First-principles data

When Zr₄Ta₂SiC₄ [C2/m] is calculated with HSE, the electronic DOS in a window of about ±0.4 eV centered on the Fermi energy is 0.270 states/eV per atom.
When LuNi₂Ge₂ [I4/mmm] is calculated with r²SCAN, the electronic DOS in a window of about ±0.4 eV centered on the Fermi energy is 0.637 states/eV per atom.